With rev-vdW-DF2, we obtain for the reaction Al(C2H5)(acac)* → Al(C2H5)* + acac* on Al/Cu-terminated η2-CuAl(001) (axes b < c < a) (acac: acetylacetonate) (remark: this method puts whole depositions too far uphill) an energy change of the surface reaction, each species adsorbed on its own of 1.20 eV.